Q: What does r2SCAN+rVV10 give for Mg/Mo co-substituted GaN in the layered hexagonal phase, kept flat, with cation-site fractions of 25% and 8.33%, respectively (zero external stress, random alloy modelled by one Ga32Mg12Mo4N48 SQS) (remark: an electronic state is unsure)?
A: The effective coordination number of Ga is 3.8, the mean bond length of Ga is 1.965 Å, the effective coordination number of Mo is 3.9, the mean bond length of Mo is 1.906 Å, the effective coordination number of Mg is 4.4 and the mean bond length of Mg is 2.101 Å.

Task: estimate the r2SCAN+rVV10 result for NaCl-type GaN with 16.7% Li and 16.7% Nb substitution on the cation sublattice (zero external stress, random alloy modelled by one Ga32Li8Nb8N48 SQS).
Answer: effective coordination number of Ga 5.6, mean bond length of Ga 2.094 Å, effective coordination number of Nb 5.1, mean bond length of Nb 2.060 Å, effective coordination number of Li 5.8 and mean bond length of Li 2.205 Å

Q: What does r2SCAN+rVV10 give for layered hexagonal GaN doped with 25 cat% Cr, held flat (zero external stress, random alloy modelled by one Ga36Cr12N48 SQS) (remark: an electronic state is unsure)?
A: The effective coordination number of Ga is 4.1, the mean bond length of Ga is 1.977 Å, the effective coordination number of Cr is 4.7, the mean bond length of Cr is 2.023 Å, the effective coordination number of N is 4.2 and the mean bond length of N is 1.990 Å.

Q: What does r2SCAN+rVV10 give for layered hexagonal (held flat) GaN with Be on 4.17% of the cation sites and Si on 4.17% of the cation sites (stress-free, one quasi-random Ga44Be2Si2N48 cell)?
A: The effective coordination number of Ga is 3.5, the mean bond length of Ga is 1.929 Å, the effective coordination number of Be is 3.0, the mean bond length of Be is 1.728 Å, the effective coordination number of Si is 3.5 and the mean bond length of Si is 1.784 Å.